Task: estimate the r2SCAN+rVV10 result for Pt(111)/monolayer MoS₂.
Answer: ideal work of separation (unrelaxed) 1.10 J/m2, height of the monolayer above the substrate surface 2.39 Å, WF of the contact 5.85 eV and vacuum level shift on adding the 2D layer -0.760 eV

Q: What does r2SCAN+rVV10 give for MoSi₂(110)/monolayer ZrS₂?
A: The ideal work of separation (unrelaxed) is 0.910 J/m2, the height of the monolayer above the substrate surface is 2.67 Å, the WF of the contact is 4.13 eV and the vacuum level shift on adding the 2D layer is 1.10 eV.

Q: What does r2SCAN+rVV10 give for monolayer GaSe on Mg(0001)?
A: The ideal work of separation (unrelaxed) is 0.218 J/m2, the height of the monolayer above the substrate surface is 3.58 Å, the WF of the contact is 3.89 eV and the vacuum level shift on adding the 2D layer is 0.0216 eV.

Task: estimate the r2SCAN+rVV10 result for Cr(110)/monolayer PtTe₂ (remark: the sheet didn't stay whole).
Answer: ideal work of separation (unrelaxed) 2.01 J/m2, height of the monolayer above the substrate surface 2.39 Å, WF of the contact 5.05 eV and vacuum level shift on adding the 2D layer -0.356 eV

Task: estimate the r2SCAN+rVV10 result for Cr(110)/monolayer Sb₂Te₃ (remark: the sheet didn't stay whole).
Answer: ideal work of separation (unrelaxed) 3.71 J/m2, height of the monolayer above the substrate surface 2.12 Å, WF of the contact 4.95 eV and vacuum level shift on adding the 2D layer -0.471 eV

Q: What does r2SCAN+rVV10 give for Pb(111)/monolayer MoSe₂?
A: The ideal work of separation (unrelaxed) is 0.441 J/m2, the height of the monolayer above the substrate surface is 3.31 Å, the WF of the contact is 3.77 eV and the vacuum level shift on adding the 2D layer is 0.508 eV.

Q: What does r2SCAN+rVV10 give for Ru(10-10)/monolayer MoSi₂N₄?
A: The ideal work of separation (unrelaxed) is 0.568 J/m2, the height of the monolayer above the substrate surface is 2.73 Å, the WF of the contact is 4.88 eV and the vacuum level shift on adding the 2D layer is -1.23 eV.

Q: What does r2SCAN+rVV10 give for Ru(0001)/monolayer GeS (remark: the sheet didn't stay whole)?
A: The ideal work of separation (unrelaxed) is 1.92 J/m2, the height of the monolayer above the substrate surface is 2.18 Å, the WF of the contact is 5.21 eV and the vacuum level shift on adding the 2D layer is -1.14 eV.

Task: estimate the r2SCAN+rVV10 result for monolayer BiOCl on Ti3C2Cl2.
Answer: ideal work of separation (unrelaxed) 0.231 J/m2, height of the monolayer above the substrate surface 3.16 Å, WF of the contact 4.51 eV and vacuum level shift on adding the 2D layer 0.0834 eV

Q: What does r2SCAN+rVV10 give for monolayer antimonene on ZrN(100) (remark: the sheet didn't stay whole)?
A: The ideal work of separation (unrelaxed) is 1.38 J/m2, the height of the monolayer above the substrate surface is 3.05 Å, the WF of the contact is 2.23 eV and the vacuum level shift on adding the 2D layer is 1.62 eV.

Task: estimate the r2SCAN+rVV10 result for ZrN(100)/monolayer WS₂.
Answer: ideal work of separation (unrelaxed) 1.03 J/m2, height of the monolayer above the substrate surface 2.90 Å, WF of the contact 2.19 eV and vacuum level shift on adding the 2D layer 1.90 eV

Q: What does r2SCAN+rVV10 give for NbS₂/monolayer MoSi₂N₄?
A: The ideal work of separation (unrelaxed) is 0.329 J/m2, the height of the monolayer above the substrate surface is 3.28 Å, the WF of the contact is 6.28 eV and the vacuum level shift on adding the 2D layer is -0.828 eV.

Q: What does r2SCAN+rVV10 give for monolayer Bi2Se3 on TaS2?
A: The ideal work of separation (unrelaxed) is 0.269 J/m2, the height of the monolayer above the substrate surface is 3.23 Å, the WF of the contact is 6.13 eV and the vacuum level shift on adding the 2D layer is -0.247 eV.

Task: estimate the r2SCAN+rVV10 result for TiS₂/monolayer SnSe.
Answer: ideal work of separation (unrelaxed) 0.405 J/m2, height of the monolayer above the substrate surface 3.06 Å, WF of the contact 5.91 eV and vacuum level shift on adding the 2D layer -1.04 eV

Task: estimate the r2SCAN+rVV10 result for Ru(0001)/monolayer ZrSe₂.
Answer: ideal work of separation (unrelaxed) 1.64 J/m2, height of the monolayer above the substrate surface 2.29 Å, WF of the contact 5.01 eV and vacuum level shift on adding the 2D layer 0.0611 eV

Q: What does r2SCAN+rVV10 give for monolayer SnSe on VTe2?
A: The ideal work of separation (unrelaxed) is 0.389 J/m2, the height of the monolayer above the substrate surface is 3.28 Å, the WF of the contact is 4.81 eV and the vacuum level shift on adding the 2D layer is -0.166 eV.